First-principles data

When Cs2MgPbP2 (space group #115) (constrained to the Cs2MgCdP2 lattice) is calculated with HSE, the calculated band-gap energy is 0.00 eV. We ran PET-MAD-S 1.6+D3(BJ) (machine-learned potential) on Hf2Pt2S3Se5 (space group #156) (uniaxially strained by +2% along [1-100]) and found that its volume per atom is 22.3 Å^3/atom. When Zn2InSb2 (space group I4/mmm) (-2.4% biaxial strain in the (110) plane) is calculated with r²SCAN, the near-Fermi-level density of states (DOS, window half-width ≈ 0.2 eV) is 0.330 states/eV per atom, the energy relative to the unstrained structure is 1.948 meV atom⁻¹ and the ⟨σ∥⟩ (tension positive) is -0.641 GPa. When VNi5 (space group #65) (uniaxial strain ∥ [001]: +3%, transverse dimensions constant) is calculated with GGA-PBEsol, the near-Fermi-level density of states (DOS, window half-width ≈ 0.2 eV) is 1.093 states/eV per atom, the energy relative to the unstrained structure is 9.163 meV atom⁻¹ and the σ_uniaxial (tensile > 0) is 8.965 GPa. When Ba2BiTaO6 (space group #12) is calculated with vdW-DF3-opt1 (remark: doubtful), the hole effective mass (harmonic mean over directions) is 0.415 m_0. When In5NAs4 (space group #139) is calculated with r²SCAN, the near-Fermi-level density of states (DOS, window half-width ≈ 0.2 eV) is 0.427 states/eV per atom. We ran r²SCAN on Si3CSe8 (space group #5) and found that its calculated band-gap energy is 1.82 eV. We ran r²SCAN on Ni3Pt4Cu (space group P4/mmm) and found that its near-Fermi-level density of states (DOS, window half-width ≈ 0.2 eV) is 0.865 states/eV per atom, its spin polarization near EF is -58.18 % and its maximum local spin moment is 1.014 μ_B. When TaW3S5Te3 (space group P3m1) is calculated with LDA (remark: doubtful: it includes the strain energy of another functional's geometry), the E_f is -0.69 eV atom⁻¹. When Ag7Ge (space group #225) is calculated with TPSS, the near-Fermi-level density of states (DOS, window half-width ≈ 0.2 eV) is 0.276 states/eV per atom. We ran r²SCAN on Pb2FeMoO6 (space group #87) and found that its E_f is -1.71 eV atom⁻¹. When Mg3Al2S6 (space group #146) is calculated with PET-OMAD-S (machine-learned potential) (remark: without LO-TO splitting), the top zone-centre optical mode is 421 cm-1.